{"compound": "monoclinic CsAgCaBr₄", "space_group": "P2₁/m", "method": "HSE06", "theoretical band gap [eV]": 4.41}
{"compound": "orthorhombic ordered PdSn₀.₅Ge₀.₅", "space_group": "Pmc2₁", "method": "HSE06", "theoretical band gap [eV]": 0.00}
{"compound": "orthorhombic RbGe₂Cl₅", "space_group": "Cmcm", "method": "HSE06", "theoretical band gap [eV]": 2.85}
{"compound": "monoclinic MnZr₄Te₈", "space_group": "C2/m", "method": "HSE06", "theoretical band gap [eV]": 0.00}
{"compound": "rhombohedral Tl₃USb₃S₈", "space_group": "R3̄m", "method": "HSE06", "theoretical band gap [eV]": 0.81}
{"compound": "C14H18", "space_group": "P21/c", "method": "r2SCAN+rVV10", "theoretical band gap [eV]": 4.46}
{"compound": "tetragonal BaSrW₂O₈", "space_group": "I4̄m2", "method": "HSE06", "theoretical band gap [eV]": 6.12}
{"compound": "orthorhombic ZrTi₂Nb", "space_group": "Pmma", "method": "r2SCAN", "theoretical band gap [eV]": 0.00}
{"compound": "Na2LaSmS4", "space_group": "P2/m", "method": "HSE06", "remark": "4f levels left out", "theoretical band gap [eV]": 3.22}
{"compound": "triclinic C₄H₅O₄NS", "space_group": "P1̄", "method": "HSE06", "theoretical band gap [eV]": 4.80}
{"compound": "cubic Cs₂LiGdI₆", "space_group": "Fm3̄m", "method": "r2SCAN+rVV10", "theoretical band gap [eV]": 2.53}
{"compound": "orthorhombic RbPbMoF₆", "space_group": "Imma", "method": "HSE06", "theoretical band gap [eV]": 3.22}
{"compound": "orthorhombic Pr₂PtO₄", "space_group": "Cmce", "method": "HSE06", "remark": "4f levels left out", "theoretical band gap [eV]": 2.02}
{"compound": "rhombohedral Ba₂PrSbO₆", "space_group": "R3̄", "method": "HSE06", "remark": "4f levels left out", "theoretical band gap [eV]": 5.71}
{"compound": "monoclinic YTa₃O₉", "space_group": "P2₁/m", "method": "HSE06", "theoretical band gap [eV]": 4.93}
{"compound": "hexagonal GdNiP", "space_group": "P6₃/mmc", "method": "HSE06", "theoretical band gap [eV]": 0.00}
{"compound": "orthorhombic Ba₄RuIr₂O₁₀", "space_group": "Cmc2₁", "method": "r2SCAN", "theoretical band gap [eV]": 0.50}
{"compound": "Cs2Fe(CO3)2", "space_group": "C2/m", "method": "HSE06", "theoretical band gap [eV]": 4.02}
{"compound": "Rb7NaZn2O6", "space_group": "P-1", "method": "HSE06", "theoretical band gap [eV]": 3.07}
{"compound": "rhombohedral Y₂CSb", "space_group": "R3̄m", "method": "r2SCAN", "theoretical band gap [eV]": 0.00}
{"compound": "SrSnBr4", "space_group": "P2/m", "method": "HSE06", "theoretical band gap [eV]": 3.33}
{"compound": "monoclinic CsThS₃", "space_group": "C2/m", "method": "HSE06", "theoretical band gap [eV]": 2.68}
{"compound": "tetragonal ScNi₂Ge₂Si", "space_group": "I4/mmm", "method": "r2SCAN", "theoretical band gap [eV]": 0.00}
{"compound": "monoclinic Ta₂O₃(SeO₃)₂", "space_group": "P2₁/c", "method": "HSE06", "theoretical band gap [eV]": 4.66}
{"compound": "PuSe2", "space_group": "P4/nmm", "method": "HSE06", "theoretical band gap [eV]": 0.00}
{"compound": "tetragonal MnGaAlSe₄", "space_group": "I4̄", "method": "GW (G0W0@r2SCAN)", "theoretical band gap [eV]": 3.47}
{"compound": "monoclinic NdNiB₅O₁₀", "space_group": "P2₁/c", "method": "r2SCAN+U", "remark": "4f levels left out", "theoretical band gap [eV]": 3.91}
{"compound": "tetragonal Sr₁₁Ge₄N₆", "space_group": "P4/nbm", "method": "HSE06", "theoretical band gap [eV]": 0.43}
{"compound": "Na2BaPbBr6", "space_group": "R3", "method": "HSE06", "theoretical band gap [eV]": 4.70}
{"compound": "Cs3Zr2I9", "space_group": "P63/mmc", "method": "HSE06", "theoretical band gap [eV]": 1.16}
{"compound": "tetragonal V₂Rh₉Zn", "space_group": "P4/mmm", "method": "r2SCAN", "theoretical band gap [eV]": 0.00}
{"compound": "trigonal TiGeMoO₆", "space_group": "P3̄1c", "method": "r2SCAN+U", "theoretical band gap [eV]": 1.35}